GaIn2Sb3 (space group No. 63) by r²SCAN+D3(BJ) => electronic DOS in a window of about ±0.4 eV centered on the Fermi energy 0.512 states/eV per atom
15R-zinc monosulfide, +2.25% [1-100]/[0001] shear strain by BLYP => hole effective mass (harmonic mean over directions) 0.429 m0, E_strain 0.985 meV/atom, shear stress component 0.616 GPa [measured: unstrained ZnS (phase not stated): hole mass 0.59 m_e]